Simulation summary

Compound & Space group & Case & Theory & Remark & Energy relative to the Pmm2 ordering with 29% unlike pairs [meV/atom] \\
\hline
AsIn$_{4}$NP$_{2}$ & P$\bar{4}$m2, tetragonal & Pmm2 order with 57% unlike pairs & DFT-r2SCAN & doubtful: a label or description may not fit the structure that was computed & -4.062 \\